Calculations on the point defect S_Br in AsBr3Cl2Mg4 (space group P31m, #157) (1/9 substitution) with LAK (remark: doubtful) yield a theoretical maximum gap around the Fermi energy of 1.502 eV.
With PBE+D3(BJ), we obtain for a neutral Se-on-W antisite (next to 6 Se) in W2SSe3 (space group P3m1) (24-atom cell) (remark: doubtful) a cell spin magnetic moment of 0.348 μ_B and a largest single-site spin moment (m$_{max}$) of 0.074 μ_B.